wurtzite ZnO [P6_3mc, No. 186], Ag–Li complex (Ag_Zn–Li_i), charge 0, Cs symmetry, local vibrational mode: the 5th highest of 6, mostly of atoms other than the defect's Li, in a phonon gap by r²SCAN → fraction of the mode's kinetic energy on one O atom 1.83 Å from the defect Li atom 0.50, fraction of the mode's kinetic energy on one O atom 1.82 Å from the defect Li atom 0.11, kinetic energy distribution (KED) fraction for one zinc atom 2.42 Å from the defect's lithium 0.08, greater of the fractional contributions to the mode kinetic energy from the 2 Zn neighbours 2.49 Å away from the Li of the defect 0.07, normalised kinetic energy distribution (KED) weight of the O atom contributing more to the mode out of 2 nearby 0.05, mode kinetic energy fraction on the smaller contributor of 2 nearby O atoms 0.03
wurtzite GaN [P6_3mc, No. 186], interstitial O atom, charge -2, C3v symmetry, local vibrational mode: the highest of 3 found about its light atoms, degenerate by r²SCAN → fraction of the mode's kinetic energy on one N atom 2.36 Å from the defect O atom 0.79, fraction of the mode's kinetic energy localized on the defect's O atom 0.13